Calculated properties

Si(111):H with one H per top Si, etch step (*Si)Ge(OH)3 + H2O(g) → *SiH + Ge(OH)4(g) (H2O breaking the last Ge-Si back bond), 1.15 nm² surface cell / transition-state theory on HSE06-D3(BJ)//r2SCAN+rVV10 (remark: r2SCAN+rVV10 missed its lab check on barriers) / log10 of the rate in s⁻¹ at which a free site reacts over the barrier with the gas at 1 Torr, 25 °C: -24.0 / log10 of the rate in s⁻¹ at which a free site reacts over the barrier with the gas at 1 Torr, 250 °C: -13.0 / log10 of the rate in s⁻¹ at which a free site reacts over the barrier with the gas at 1 Torr, 600 °C: -7.1 / log10 of the rate coefficient in s⁻¹ for crossing the activation barrier from the adsorbed state, 25 °C: -20.3 / log10 of the rate coefficient in s⁻¹ for crossing the activation barrier from the adsorbed state, 250 °C: -6.6 / log10 of the rate coefficient in s⁻¹ for crossing the activation barrier from the adsorbed state, 600 °C: 0.7
hydroxylated α-cristobalite SiO$_2$(101) with 4.9 single silanols per nm², etch step (*O)2ZrF2 + HF(g) → (*O)ZrF3···*OH (HF adding across the Zr-O back bond; once the site has reacted with 1 HF; Zr in place of the reacting Si atom; the site also has a dative bond to *OH), 1.63 nm² surface cell / transition-state theory on ωB97M-V//r2SCAN+rVV10 (remark: r2SCAN+rVV10 missed its lab check on barriers) / log10 of the rate in s⁻¹ at which a free site reacts over the barrier with the gas at 1 Torr, 600 °C: 4.7 / log10 of the rate coefficient in s⁻¹ for crossing the activation barrier from the adsorbed state, 25 °C: 9.8 / log10 of the rate coefficient in s⁻¹ for crossing the activation barrier from the adsorbed state, 250 °C: 11.3 / log10 of the rate coefficient in s⁻¹ for crossing the activation barrier from the adsorbed state, 600 °C: 12.1